DFT results

formula  space group  case  functional  remark  result
α-cristobalite SiO2(101) with 4.9 Q3 silanols (single Si-OH) per nm²  -  reaction O-SiHMe(OEt)* + O3 → O-SiMe(OEt)(OOOH)* (oxidant's insertion; following O-H* + SiHMe(OEt)2 → O-SiHMe(OEt)* + EtOH; the grafted Si is bonded to one O of the surface), 1.63 nm² cell  r2SCAN+rVV10  -  zero-point energy correction to the activation energy from the adsorbed state -0.06 eV; ΔE_ZPE of the TS with respect to the separated reactants -0.03 eV; zero-point energy correction to the adsorption energy before reaction 0.03 eV; ZPE(product) − ZPE(separated reactants) 0.19 eV
Ni2Al3  #164  Rh-for-Al substitution (Rh_Al), the lowest of the inequivalent sites  RPBE on r2SCAN geometries  not checked against measurements  Rh impurity formation energy, referenced to bulk Rh and bulk Al 1.05 eV